Calculated properties

SOGGA predicts that arsenic substituting for sulfur (site 3 of 3) in Pt5S3Se5Te2 (space group P3m1) (on 1 of 9 sublattice sites) has a DOS near E_F (about ±0.4 eV) of 0.275 states/eV per atom.
DFT (PBEsol) gives Pd3Ge (space group I4/mcm) a DOS near E_F (about ±0.4 eV) of 0.330 states/eV per atom.